Simulation summary

| formula | symmetry | method | remark | threshold energy for direct absorption of 1 per micrometer [eV] | calculated absorption onset relative to the band gap [eV] | threshold energy for direct absorption of 10 per micrometer [eV] | direct contribution to the absorption coefficient at 589 nm [per μm] | ideal solar cell efficiency for a 0.5 μm thick absorber with direct absorption only [%] |
|---|---|---|---|---|---|---|---|---|
| trigonal LaAlV2O8 | P-3m1 | r2SCAN shifted to the HSE06 gap | - | 4.99 | 0.17 | 5.22 | 0.00 | 0.0 |
| monoclinic CdPaBr6 | C2/m | r2SCAN+rVV10 shifted to the HSE06 gap | - | 4.39 | 1.61 | 5.25 | 0.00 | 0.8 |
| CsK3Br4 | Cmmm | r2SCAN+rVV10 shifted to the HSE06 gap | - | 5.56 | 0.04 | 6.38 | 0.00 | 0.0 |
| monoclinic C8H8Br2O6 | P2_1/c | r2SCAN+rVV10 shifted to the HSE06 gap | - | 3.69 | 0.04 | 3.93 | 0.00 | 0.5 |
| tetragonal Cs2PaOI5 | I4mm | r2SCAN shifted to the HSE06 gap + SOC | - | 3.18 | 0.16 | 3.85 | 0.00 | 2.9 |
| rhombohedral Ca2TbUO6 | R3 | r2SCAN+U shifted to the HSE06 gap | 4f levels left out | 4.28 | 0.23 | 5.69 | 0.00 | 0.0 |
| Rb2AgF3 | C2/c | r2SCAN shifted to the HSE06 gap | - | 4.89 | 0.75 | 6.29 | 0.00 | 0.0 |
| orthorhombic Ba2SrBi6Ta6O27 | Immm | r2SCAN shifted to the HSE06 gap | - | 4.30 | 0.72 | 4.95 | 0.00 | 0.0 |
| rhombohedral BaPb2(CO3)2F2 | R-3m | r2SCAN+rVV10 shifted to the HSE06 gap | - | 5.45 | 0.02 | 5.45 | 0.00 | 0.0 |
| monoclinic C6H6NO6PZn | P2_1/m | r2SCAN+rVV10 shifted to the HSE06 gap | - | 4.21 | 0.16 | 4.82 | 0.00 | 0.0 |
| monoclinic strontium dialuminate | C2/c | r2SCAN shifted to the HSE06 gap | - | 6.23 | 0.68 | 7.49 | 0.00 | 0.0 |
| TlInAl2Cl8 | R-3 | r2SCAN shifted to the HSE06 gap + SOC | - | 4.72 | 0.01 | 5.30 | 0.00 | 0.0 |
| LiGaO2 | Pna21 | r2SCAN shifted to the HSE06 gap | - | 5.13 | 0.04 | 5.56 | 0.00 | 0.0 |
| AgC2N5 | P21/c | r2SCAN shifted to the HSE06 gap | - | 4.41 | 0.03 | 4.56 | 0.00 | 0.0 |
| stillwellite-type calcium borophosphate | - | r2SCAN shifted to the HSE06 gap | - | 8.33 | 0.95 | 9.10 | 0.00 | 0.0 |
| Y2O3 | P21/m | r2SCAN shifted to the HSE06 gap | - | 5.78 | 0.56 | 6.33 | 0.00 | 0.0 |